Calculated properties

Calculations on the gas-phase reaction HfCl4 + Si(OH)(OSiH3)3 → Hf(OH)Cl3 + SiCl(OSiH3)3 (second reactant: a molecular model of a lone silanol; surface modeled: silica) with ωB97X-D3(BJ) yield an internuclear separation of the reacting Hf–Cl bond in the first reactant of 2.31 Å, a Mayer bond order (MBO) of the reactive Hf–Cl bond in the first reactant of 1.17, a Hirshfeld charge of Hf in the first reactant of 0.66 e, a bond distance d(Si–O) (reactant 2, reacting bond) of 1.63 Å, a Mayer bond order of the reacting Si-O bond in the second reactant of 1.34 and a Hirshfeld stockholder charge on the Si atom where the second reactant reacts of 0.61 e.

With ωB97M-V//ωB97X-D3(BJ), we obtain for the gas-phase ion-pair formation e⁻ + Ir(Me-amd)(CO) → Ir(CO)⁺ + Me-amd⁻ + e⁻ (Me-amd: N,N'-dimethylacetamidinato) (remark: not checked against measurements; far from the other functionals) a reaction threshold energy from thermochemistry at 0 K of 10.17 eV.

Calculations on W replacing B (W_B) in c-BN (charge state +1, 2 unpaired electrons, free-carrier scattering neglected, defect concentration 1 × 10²⁰ cm⁻³) with PBEsol (partly with r2SCAN force constants) + T-matrix and Boltzmann transport (remark: the same calculation in r2SCAN missed its lab check on dopants that give free carriers; the defect's scattering is probably a little low; leaves out scattering by the defect's spin or reorientation; from a small supercell, whose images affect the defect strongly) yield a mean phonon-defect scattering rate at 3 THz (force-constant perturbation only) of 0.73 ns⁻¹, a mean phonon-defect scattering rate at 4 THz (force-constant perturbation only) of 2.7 ns⁻¹, a mean phonon-defect scattering rate at 6 THz (force-constant perturbation only) of 27 ns⁻¹, a mean phonon-defect scattering rate at 8 THz (force-constant perturbation only) of 320 ns⁻¹, a mean phonon-defect scattering rate at 12 THz (force-constant perturbation only) of 150 ns⁻¹ and a mean phonon-defect scattering rate at 16 THz (force-constant perturbation only) of 130 ns⁻¹.

Calculations on the reaction SiH2Cl* + H* → SiH2* + HCl(g) (elimination from an adsorbed fragment; the group's Cl leaves with the other site's H) at two bonded surface atoms (Ge-SiH2Cl and Ge-H) on H/Si(110) surface, H-covered everywhere but the reaction site (1.25 nm² slab cell) with r2SCAN+rVV10 (remark: not checked against measurements; no saddle was found; the path's product lies well above the lowest) yield a reaction barrier of 2.86 eV.

Calculations on the reaction Ti(N(CH3)2)2Cl2(g) + 2 SiH3CH3(g) → TiSi2(s) + 2 CH3NCH2(g) + 2 H2(g) + 2 CH4(g) + 2 HCl(g) with CCSD(T) with measured sublimation enthalpies and rev-vdW-DF2's formation energy of the solid yield an enthalpy change of the reaction at 298 K of 2.99 eV.

With transition-state theory with Eckart tunneling on PBE0-D3(BJ)//ωB97X-D3(BJ), we obtain for the gas-phase insertion NbH3Cp2 + SiH2 → NbH2(SiH3)Cp2 (remark: the same calculation in ωB97M-V missed its lab check on rates; in ωB97M-V at 300 °C it's limited by collisions, so only an upper bound; overstated, as the saddle lies below the reactants; may be far slower at low pressure) a log10 of the high-pressure-limit rate constant (cm³ molecule⁻¹ s⁻¹) at 100 °C of -9.4, a log10 of the high-pressure-limit rate constant (cm³ molecule⁻¹ s⁻¹) at 200 °C of -9.3, a log10 of the high-pressure-limit rate constant (cm³ molecule⁻¹ s⁻¹) at 300 °C of -9.3 and a log10 of the high-pressure-limit rate constant (cm³ molecule⁻¹ s⁻¹) at 400 °C of -9.2.

With r2SCAN-D4/SMD//B3LYP-D4, we obtain for the aqueous cleavage of the Si-O bond of Si(NH2)(OH)2-OSiH3 (a cluster model of silicon oxynitride) by H3PO4 (3 further explicit waters, etchant at 1 mol/L, associative path) (remark: this method missed its lab check; no saddle was found, so a constrained structure stands in for it) a Gibbs energy of activation Δ‡G for TS1 measured from the isolated reactants (formation of the Si-O bond, 25 °C) of -4.0 kJ mol⁻¹.

With r2SCAN meta-GGA, we obtain for an In atom (bonded to 5 O; 2.83 Å from the defect) at interstitial H (charge -1; as H on metal; nearest metals Zn at 1.7 Å, In at 2.0 Å, Zn at 2.7 Å, In at 2.8 Å and In at 3.2 Å) in amorphous indium zinc oxide with an atomic In:Zn ratio of 2:1 (remark: not checked against measurements; a learned potential made the glass; usually not the lowest form at this charge; without the cell's charged background, about 0.2 eV higher per unit of positive charge; with the core hole its sign may differ) an In 1s binding energy shift in the initial-state approximation, relative to the In mean in the pristine film of -0.01 eV and an In 1s binding energy shift in the initial-state approximation, relative to the same atom without the defect of 0.09 eV.

With PBE0-D3(BJ)/SMD//B3LYP-D4 with no outer waters and a literature proton hydration energy, we obtain for the aqueous-phase deprotonation reaction N2H5⁺ → N2H4 + H⁺ (ligand, in any protonation state: hydrazine) (remark: the same calculation in ωB97M-V/SMD missed its lab check; the method's mean absolute error on like measurements is 3.8 log units) a pKa (25 °C) of 8.3.

Calculations on oxygen vacancy near the a-HfO2/a-Al2O3 interface (3.0 Å from interface 2 in a-HfO2, coordinated by 2 Hf) with r2SCAN meta-GGA (remark: one site in one model; a lower structure may be missing; the same calculation in HSE06 missed its lab check) yield a (+2/+1) charge transition level above the VBM of amorphous HfO2 of 3.01 eV.

With r2SCAN+rVV10, we obtain for a Hf atom (in C3H8HfN; bonded to N, and to 4 O of the surface) of the adsorbed product of the step O-H* + (O)2Hf(NEtMe)2* → (O)3Hf(NEtMe)* + HNEtMe (earlier: Hf(NEtMe)4 binds at O-H and loses NEtMe as HNEtMe, then the grafted group loses NEtMe as HNEtMe to another O-H) on SiO2 (amorphous, 4.1 surface OH per nm²) (surface coverage 0.69 nm⁻²) (remark: one small patch, and a learned potential made the glass; the surface is metastable, as it has a lower form; the product may have lower forms) a Hf–N bond length of 1.97 Å, a smallest r(Hf–O) to a substrate atom of 2.01 Å, a Hf-O bond length to surface (max) of 2.33 Å and a height relative to the topmost heavy atom of the surface before adsorption of 0.1 Å.

Calculations on gaseous W(NMe2) (name: (dimethylamido)tungsten) with ωB97M-V//ωB97X-D3(BJ) (remark: not checked against measurements) yield a vertical ionisation energy (VIE) of 6.58 eV, an adiabatic IP of 6.56 eV, a vertical electron affinity of 0.20 eV, an adiabatic electron affinity (EA_a) of 0.42 eV and a vertical detachment energy of the anion of 0.62 eV.

With PBEsol (partly with r2SCAN force constants) + T-matrix, we obtain for Sn replacing C (Sn_C) in 4H-SiC (#186) (4H host, defect with net charge +2 on the hexagonal carbon lattice site) (remark: not checked against measurements; the defect's scattering is probably a little low; a weak resonance can come from the cell's size; rough, as its electronic state depends on the k-points; the force constants are rough; sensitive to a small gap between the defect's levels) a phonon-scattering resonance frequency f_res of 2.6 THz.

With transition-state theory on HSE06-D3(BJ)//r2SCAN+rVV10, we obtain for the reaction Ru(dmpd)2 → C14H21Ru* + H* (by C-H scission; Ru(dmpd)2 = bis(2,4-dimethylpentadienyl)ruthenium) on Cu2O(100) with a bridging OH density of 5.6 nm⁻², as a model of the native oxide on Cu (10 Pa gas pressure, 1.43 nm² cell) (remark: r2SCAN+rVV10 missed its lab check on sticking probabilities; with estimated vibrations) a decadic logarithm of the rate coefficient in s⁻¹ for reaction out of the adsorbed state at 250 °C of -1.0.

With HSE06 on r2SCAN+rVV10 geometries, we obtain for a freestanding Hf0.5Zr0.5O2 membrane with (010) faces and 4 cation layers, derived from the monoclinic P21/c polymorph (Hf planes alternating with Zr planes, no capping or adsorbates) (remark: not checked against measurements; the film left that phase as it relaxed, and what it became depends on the search; the k-mesh can miss a band edge) a two-surface average ionization energy (IE) of 9.13 eV, a depth of the conduction band minimum below the vacuum level, averaged over both faces of 3.66 eV and a calculated band gap Eg (counting any surface states) of 5.5 eV.

With CCSD(T)//ωB97X-D3(BJ), we obtain for the gas-phase ion-pair formation e⁻ + CH2tBu → Me2C=CH2⁺ + CH3⁻ + e⁻ (parent molecule: neopentyl radical) (remark: not checked against measurements) a reaction threshold energy from thermochemistry at 0 K of 9.97 eV.

Calculations on the aqueous reaction Si(OH)3-OH + H2PO4⁻ (Si–O bond scission) (3 additional explicit water molecules, 1 M etchant, associative mechanism) with ωB97M-V/SMD//B3LYP-D4 (remark: this method missed its lab check) yield a Gibbs energy change ΔG for forming the prereaction complex from the separated reactants at 25 °C of 9.3 kJ mol⁻¹, a ΔG‡(TS1) vs. separated reactants (Si–O formation + H transfer, 25 °C) of 58.6 kJ mol⁻¹, a ΔG(separated reactants → intermediate adduct) at 25 °C of 45.2 kJ mol⁻¹, a Gibbs free energy of TS2 (Si–O bond cleavage) relative to the separated reactants at 25 °C of 52.0 kJ mol⁻¹ and a G_rel of the product complex (25 °C, reference: infinitely separated reactants) of 1.2 kJ mol⁻¹.

With r2SCAN meta-GGA, we obtain for the O–Ga complex (O_N–Ga_Al) in wurtzite AlN (#186) (net charge -1 e) (remark: such values missed their lab check) an initial-state contribution to the N 1s XPS binding-energy shift from the pristine crystal, averaged over 2 atoms 2.8 Å from the defect centre of -0.61 eV, an initial-state N 1s core-level shift ΔEB with respect to the perfect crystal for the atom at 3.0 Å from the defect centre of -0.94 eV, an initial-state contribution to the N 1s XPS binding-energy shift from the pristine crystal, averaged over 2 atoms 3.4 Å from the defect centre of -0.56 eV, an initial-state N 1s core-level shift ΔEB with respect to the perfect crystal for the atom at 3.5 Å from the defect centre of -0.70 eV and an initial-state N 1s core-level shift ΔEB with respect to the perfect crystal for the atom at 3.6 Å from the defect centre of -0.68 eV.

Calculations on a single Mo atom on unsupported monolayer hexagonal BN with a six-atom ring hole passivated by 6 H, one per rim atom (at the site where it adsorbs) with r2SCAN+rVV10 yield a Bader charge of Mo of 0.13 e, a Hirshfeld magnetic moment of Mo of 5.55 μ_B, a net spin magnetization of 6 μ_B and a distance of closest approach between Mo and B atoms of 2.86 Å.

With ωB97M-V//r2SCAN+rVV10, we obtain for the etch step *NH2 + *NH → *N + NH3(g) (NH3 forming from NH2 and a neighbouring NH; once the site has reacted with 3 HF) on clean (0001)-oriented β-Si3N4 slab (lateral cell area of 1.50 nm²) (remark: not checked against measurements; the surface is metastable, as it has a lower form) an energy to desorb the gaseous product of 2.49 eV.

With r2SCAN+rVV10, we obtain for Pd grown pseudomorphically on Zn(0001) (film thickness of 2 monolayers) a vacuum level relative to the Fermi level of 5.55 eV, a d_min between first-ML atoms and substrate Zn of 2.62 Å, a QTAIM (Bader) charge per atom of the first layer of -0.13 e, a layer-resolved Hirshfeld spin moment per atom of the top layer, absolute value of 0.00 μ_B and a surface d-band center vs. EF, top layer of -2.05 eV.

Calculations on a Tc dopant on a Hf site in monoclinic HfO2 (total magnetic moment 1 μB for q = +2 and 2 μB for q = +1) with DD-r2SCAN + one-dimensional multiphonon theory with HSE06 coupling (remark: the host also self-traps holes; such values missed their lab check badly, and real capture can be far faster) yield a direct NMP hole capture cross section, 300 K, charge state +1 of 6.8e-19 cm².

Calculations on CoSn-type RhPb with HSE06 hybrid DFT (remark: not checked against measurements; the lattice has imaginary phonons at 295 K in one or more functionals) yield a ballistic conductance per unit area across the (0001) plane of 0.815 ×10¹⁵ S/m², a ballistic conductance per unit area across the (10-10) plane of 0.229 ×10¹⁵ S/m², a ballistic conductance per unit area across the (11-20) plane of 0.233 ×10¹⁵ S/m², a ballistic conductance per unit area across the (10-11) plane of 0.617 ×10¹⁵ S/m² and an average Sharvin conductance per unit area over all plane orientations of 0.465 ×10¹⁵ S/m².

Calculations on Ruddlesden-Popper Sr3Ti2O7 with 2 Ca for Sr in 2 formula units (lowest arrangement found, stress-free, space group Cc, the ideal Ruddlesden-Popper cell's axes a ≤ b) with DFT-LDA (remark: the same calculation in PBEsol on the r2SCAN+rVV10 structure missed its lab check) yield an ε∞,aa of 5.50, a b-axis optical permittivity of 5.50 and a cc component of the high-frequency dielectric tensor ε∞ of 5.28.